Calculated properties

PBEsol run on SrCu2GeP (space group I4mm) finished: density of electronic states g(E) within roughly 0.2 eV on either side of the Fermi level = 0.244 states/eV per atom, Voigt–Reuss–Hill shear modulus = 59.17 GPa, aggregate Young's modulus Y (VRH) = 145.6 GPa, C11 = 170.5 GPa, C12 = 40.60 GPa, C13 = 58.44 GPa